Within HSE, monoclinic Co4Fe4Ni4PdPt3 (#12) (remark: doubtful: it includes the strain energy of another functional's geometry) is found to have an enthalpy of mixing ΔH_mix from the P2/m end members CoFePdNi and CoFePtNi of -13.84 meV atom⁻¹.